formula & symmetry & case & theory & result & experiment \\
\hline
L12 GaPt3 & - & - & PBEsol & ρ 18.48 g/cc; average nearest-neighbor distance 2.751 Å; a-axis length 3.890 Å; avg. NN distance at the Ga site (12 neighbors) 2.751 Å & a = 3.892 Å (γ', AuCu3 type) \\
F3Pd4S5 & Imm2 & at 12 gigapascals & PBE & ρ 5.797 g/cc; average nearest-neighbor distance 2.172 Å; shortest S–neighbor distance in the first coordination shell 2.240 Å; maximum distance from S to its first-shell neighbors 2.875 Å; relative volume change -23.22 % & - \\